Simulation summary

WC gives ordered Ga$_{0.75}$Al$_{0.25}$Sb$_{0.25}$As$_{0.75}$ in P3m1 a theoretical band gap of 0.00 eV.
LDA predicts that ZnCuRuMg in Pmmm ((001) biaxial strain, ε$_{∥}$ = +3.6%, ε$_{⊥}$ = 0) has a density of states within about 0.2 eV of the Fermi level of 0.480 states/eV per atom, a mean Fermi velocity of 3.949 10⁵ m/s, an energy relative to the unstrained cell of 34.84 meV/atom and a mean in-plane stress, positive in tension of 10.78 GPa.
r²SCAN+SOC gives AuSi$_{4}$Sb$_{2}$ in C2/m (-2% isotropic strain within the (001) plane) a density of states within about 0.2 eV of the Fermi level of 0.261 states/eV per atom.
vdW-DF-cx gives Nb5Ag2 in I4/mmm a theoretical band gap of 0.00 eV.
PET-OMat-S+D3(BJ) (machine-learned potential) predicts that CS$_{14}$ in R$\bar{3}$m (at 6 GPa) (remark: without LO-TO splitting) has a top optical phonon of 1520 cm-1.
HSE06 gives CaScAgTe3 in Cmcm a theoretical band gap of 0.97 eV.
N12 predicts that Ni2Al3 in I4/mmm (-2.4% uniaxial strain along [100]) has a density of states within about 0.2 eV of the Fermi level of 0.255 states/eV per atom, an energy relative to the unstrained cell of 2.786 meV/atom and a uniaxial stress, positive in tension of -3.412 GPa.
PBEsol gives TiPdGe in Pnma (+1% uniaxial strain along [001], other dimensions held) an energy relative to the unstrained cell of 1.343 meV/atom and a uniaxial stress, positive in tension of 2.955 GPa.